DFT results

At the HSE06-D3(BJ)//r²SCAN+rVV10 level, the reaction GaCH3(g) + H* → GaH(CH3)* (insertion in a surface bond) at a surface Ga atom on GaN(0001):H (θ_H = 0.75 ML, cell area 1.05 nm²) (remark: not checked against measurements) shows a transition-state energy relative to the adsorbed state of 1.55 eV and a ΔETS with reactants at infinite separation as reference of -0.96 eV.
According to HSE06-D3(BJ)//r²SCAN+rVV10, the reaction SiH2Cl2(g) → SiHCl2* + H* (dissociative adsorption; SiHCl2 goes to the C atom and H to the Si atom) at two bonded surface atoms (bare Si and bare C) on otherwise H-covered 4H-SiC(11-20) (1.07 nm² cell) (remark: r2SCAN+rVV10 missed its lab check on barriers) has a transition-state energy relative to the adsorbed state of 0.07 eV, a ΔETS with reactants at infinite separation as reference of -0.61 eV, a reverse reaction barrier of 2.17 eV and an overall activation energy, largest rise from any state to a later one of 0.07 eV.
According to RPBE//r²SCAN+rVV10, the etch step (*Si)SiF3 + HF(g) → *SiH + SiF4(g) (HF breaking the last Si-Si back bond; once the site has reacted with 2 F2) on Si(100)-(2×1), with one F on each dimer atom (1.18 nm² cell) (remark: r2SCAN+rVV10 missed its lab check on barriers) has a ΔE‡ relative to the adsorbed state of 1.61 eV, a saddle-point energy relative to the separated reactants of 1.75 eV, a reverse activation energy from the adsorbed products of 3.64 eV and an overall barrier height with desorption, max(Ej − Ei) for state j after state i of 1.75 eV.
According to RPBE//r²SCAN+rVV10, the reaction SiH3CH3(g) → SiH2CH3* + H* (dissociative adsorption; SiH2CH3 goes to the Si atom and H to the Ge atom) at the two atoms of one dimer (bare Si and bare Ge) on clean, fully strained Si₀.₅Ge₀.₅(001)-2×1, lattice-matched in plane to Si (strain −2.0%) (2.36 nm² slab cell) (remark: r2SCAN+rVV10 missed its lab check on barriers; one random arrangement of the alloy) has a transition-state energy relative to the adsorbed state of 0.49 eV, a ΔETS with reactants at infinite separation as reference of 0.66 eV, a reverse reaction barrier of 1.85 eV and an overall activation energy, largest rise from any state to a later one of 0.66 eV.